DFT results

1T-titanium diselenide in P-3m1, ultrathin sheet, 1L
functional: DFT-PBEsol
density of states within about 0.2 eV of the Fermi level: 0.315 states/eV per atom

ordered CuSe0.5Te0.5 in Pmm2, ultrathin sheet, 3-layer
functional: PBE+D3(BJ)
density of states within about 0.2 eV of the Fermi level: 0.425 states/eV per atom

(0001)-oriented Mn3Ir surface in P63/mmc, slab thickness = 5.9 Å
functional: DFT-PBE
remark: doubtful
density of states within about 0.2 eV of the Fermi level: 1.630 states/eV per atom

ordered Ta0.5Nb0.5C in R-3m
functional: DFT (r2SCAN)
density of states within about 0.2 eV of the Fermi level: 0.320 states/eV per atom
mean Fermi velocity: 8.003 10⁵ m/s

TiNbGe4 in F222
functional: DFT (r2SCAN)
density of states within about 0.2 eV of the Fermi level: 0.321 states/eV per atom

orthorhombic tungsten diphosphide
functional: RPBE
density of states within about 0.2 eV of the Fermi level: 0.184 states/eV per atom

(110)-oriented B1 indium(III) phosphide surface, slab thickness = 9.7 Å
functional: rSCAN
density of states within about 0.2 eV of the Fermi level: 0.464 states/eV per atom

(100)-oriented Cu2TlSe2 surface in I4/mmm, slab thickness = 7.6 Å
functional: DFT-PBE
density of states within about 0.2 eV of the Fermi level: 0.542 states/eV per atom